Computed values

Within RPA@r²SCAN, La3SnN2 in I4/mmm is found to have a formation energy of -1.06 eV/atom.

Hf2ReMn3 in R-3m was studied in vdW-DF-C09 (remark: doubtful: it includes the strain energy of another functional's geometry), where its formation energy equals -0.31 eV/atom.

Within SOGGA11, Cu6Hf2ZrAs6 in P-31m (remark: doubtful: it includes the strain energy of another functional's geometry) is found to have a formation energy of -0.63 eV/atom.

Within LDA, Zr3S2Te2Se2 in P1 (P1-ordered, unlike-pair fraction 53%) (remark: doubtful: it includes the strain energy of another functional's geometry) is found to have a formation energy of -1.35 eV/atom.

W3Ni in Pm-3n was studied in PBEsol, where its formation energy equals 0.13 eV/atom.

Within mBEEF, Ti3CoS6 in R-3 (remark: doubtful: it includes the strain energy of another functional's geometry) is found to have a formation energy of -1.23 eV/atom.

Nb3Mo13 in Amm2 was studied in HSE06, where its formation energy equals -0.07 eV/atom.

Sn3PtS2Se6 in P2/m was studied in rev-vdW-DF2, where its formation energy equals -0.37 eV/atom.

Within HSE06, Ti3V3MoFe in R-3 is found to have a formation energy of 0.20 eV/atom.

Within r2SCAN, SnHg2ZnTe4 in R3m is found to have a formation energy of -0.17 eV/atom.

Ga7AlTe8 in P3m1 was studied in LDA (remark: doubtful: it includes the strain energy of another functional's geometry), where its formation energy equals -0.31 eV/atom.

Within r2SCAN, Pb2GaNbO6 in Fm-3m is found to have a formation energy of -2.09 eV/atom.

C9H3Cl2NO2S in C2/c was studied in r²SCAN+D3(BJ), where its formation energy equals -0.15 eV/atom.

Within BLYP, Zr2WGe6 in C222 is found to have a formation energy of -0.08 eV/atom.

Sn3Ge5Si6 in Cm was studied in PET-MAD-S 1.6 (machine-learned potential), where its formation energy equals 0.09 eV/atom.

Sr2AsBr in R-3m was studied in r2SCAN, where its formation energy equals -1.90 eV/atom.

La2Zn3Hg5 in C2 was studied in PBEsol, where its formation energy equals -0.35 eV/atom.

PoSe2 in C2/m was studied in r²SCAN+rVV10, where its formation energy equals -0.06 eV/atom.

Within r2SCAN, MgPd5Ag2 in I4/mmm is found to have a formation energy of -0.27 eV/atom.

Mg4Au3In in P4/mmm was studied in HSE06 (remark: doubtful: it includes the strain energy of another functional's geometry), where its formation energy equals -0.46 eV/atom.

Within optPBE-vdW, Co2Cu2In2BiSb in P1 (P1-ordered, unlike-pair fraction 50%) (remark: doubtful: it includes the strain energy of another functional's geometry) is found to have a formation energy of 0.15 eV/atom.

Ag2ZnSiTe4 in I-42m was studied in r2SCAN, where its formation energy equals -0.20 eV/atom.

Within r2SCAN, Fe4Co4SiGe3 in P-1 (remark: doubtful) is found to have a formation energy of -0.08 eV/atom.

HfTiVS6 in P312 was studied in vdW-DF-C09, where its formation energy equals -1.51 eV/atom.